compound; space group; functional; result
Pt2CoAl; I4/mmm; r²SCAN; "absorption of a small sphere in water (400 to 700 nm) 13 μm²/μm³; absorption of a small sphere in water (700 to 1350 nm) 4.9 μm²/μm³"
SrCaMgSbAs; Cmc21; r2SCAN+rVV10; "elastic constant (C11) 97.1 GPa; elastic constant (C12) 34.4 GPa; elastic constant (C13) 20.4 GPa; elastic constant (C22) 81.1 GPa; elastic constant (C23) 17.6 GPa; elastic constant (C33) 74.6 GPa"
Ta3Nb2Al; Cmmm; r²SCAN; mean interband ε2 from 800 to 2500 nm 48
Fe2Ge3; R-3c; r²SCAN; "interband ε2 (0.5 eV) 25; interband ε2 (0.75 eV) 19; interband ε2 (1 eV) 20; interband ε2 (1.25 eV) 17; interband ε2 (1.5 eV) 18; interband ε2 (2 eV) 26"